With TASK, we obtain for PbGeTeO6 in P312 a hole mass (harmonic mean over directions) of 0.685 m_e.
Calculations on C₇H₈N₄Te in P2₁ (-3% biaxial strain in the (010) plane) with LAK (remark: doubtful) yield a hole mass (harmonic mean over directions) of 4.530 m_e.
With GLLB-SC, we obtain for the gallium aluminum nitride GaAlN₂ in Cm (-0.75% biaxial strain in the (100) plane) a hole mass (harmonic mean over directions) of 0.759 m_e.
Calculations on the potassium bismuth zirconium oxide KBiZr₂O₆ in R3 with DFT (r2SCAN) (remark: doubtful) yield a hole mass (harmonic mean over directions) of 5.719 m_e.